DFT results

## KNbO3 [P4mm], Ru substituting for Nb, 1 in 8
DFT (r2SCAN) results
net spin magnetization integrated over the cell: 3 Bohr magnetons

## Ca7Mg2N6 [C2/m], S_N defect (5-fold site), site fraction 1/12
DFT (PBEsol) results
net spin magnetization integrated over the cell: 0.944 Bohr magnetons
largest atomic spin magnetic moment: 0.048 Bohr magnetons

## NaCaCrH6 [F-43m], Mn substituting for Cr, 1 in 4
mBJ results
net spin magnetization integrated over the cell: 11 Bohr magnetons
largest atomic spin magnetic moment: 2.807 Bohr magnetons

## reidite (zirconium silicate), Li_Si defect, site fraction 1/4
PBEsol+SOC results
net spin magnetization integrated over the cell: 2.999 Bohr magnetons
largest atomic spin magnetic moment: 0.506 Bohr magnetons
magnitude of the largest atomic orbital magnetic moment: 0.003 Bohr magnetons